Simulation summary

Formula & Symmetry & Method & Barium electric field gradient (Vzz) [×10²¹ V/m²] & Ba-site field-gradient asymmetry parameter & Magnitude of the Ba quadrupole coupling constant [MHz] & max. NQR freq. (Ba) [MHz] & Yttrium electric field gradient (Vzz) [×10²¹ V/m²] & Y-site field-gradient asymmetry parameter \\
\hline
YBa2Se3 & P-3m1 & r2SCAN+rVV10 & -4.42 & 0.00 & 25.2 & 12.6 & 1.51 & 0.00 \\